At the DFT-PBEsol level, B2PSb in #160 shows a calculated HOMO-LUMO energy gap ΔEHL of 0.185 eV.
According to DFT-PBEsol, the P_Se defect in TlAuSe in #12 (1 in 12) has an electronic DOS in a window of about ±0.4 eV centered on the Fermi energy of 0.208 states/eV per atom.
At the HSEsol level, a (11-20)-oriented surface of La2Sc3 in #166 (6.8 Å film) shows a calculated band gap Eg of 0.00 eV.
At the DFT-PBEsol level, the (110) surface of HfTi3C2N2 in P4mm (6.5 Å film) shows an electronic DOS in a window of about ±0.2 eV centered on the Fermi energy of 0.294 states/eV per atom.